C9H8N3O5SV in P21/m / r²SCAN+rVV10 / ΔHf -0.47 eV per atom
Ca₂Pt₆AsP in Pmmn / r²SCAN / ΔHf -0.84 eV per atom
CsRb₂PdF₆ in P2₁/c / r²SCAN / ΔHf -2.43 eV per atom
ScZrRuZn in F-43m / r²SCAN / ΔHf -0.48 eV per atom
Ag₂CuGeSe₄ in I4̄ / r²SCAN / ΔHf -0.23 eV per atom
ScNi₄P₂ in P4₂/mnm / r²SCAN / ΔHf -0.86 eV per atom
C₈H₈BrClO in P2₁/c / r²SCAN+rVV10 / ΔHf -0.15 eV per atom
MgGa₂Al₂ in I4/mmm / r²SCAN / ΔHf -0.03 eV per atom
Na₂UW₂O₁₀ in P1̄ / r²SCAN / ΔHf -2.61 eV per atom
CsAgSnBr6 in P312 / r²SCAN+rVV10 / ΔHf -0.96 eV per atom
Cs₂RbMn₃Cl₉ in R3̄m / r²SCAN+U+rVV10 / ΔHf -1.96 eV per atom
Ac₂Ga₂S in R3̄m / r²SCAN+rVV10 / ΔHf -1.42 eV per atom
PuP₂IO₈ in C2/m / r²SCAN / ΔHf -2.24 eV per atom
Sc₅CSe₅ in C2/m / r²SCAN / ΔHf -1.71 eV per atom
SnN₇H₁₆Se₃ in P1̄ / r²SCAN+rVV10 / ΔHf -0.20 eV per atom
Ti₂Cr₄Ga₃C₃ in C2/c / r²SCAN / ΔHf -0.40 eV per atom
La₂MgAg₂ in P4/mbm / r²SCAN / ΔHf -0.26 eV per atom
double perovskite Y₂CoMnO₆ / r²SCAN+U / ΔHf -2.87 eV per atom
CsBaTaS4 in P21/m / r²SCAN+rVV10 / ΔHf -1.74 eV per atom
AcFeIO6 in P312 / r²SCAN / ΔHf -1.66 eV per atom
Au₃Ga in I4/mcm / r²SCAN / ΔHf -0.06 eV per atom
Y2RhIrB2N2 in P-4m2 / r²SCAN / ΔHf -1.30 eV per atom
Mg₅TaPt₆ in Cmmm / r²SCAN / ΔHf -0.85 eV per atom
VOF₃ in P2₁2₁2₁ / r²SCAN+rVV10 / ΔHf -2.89 eV per atom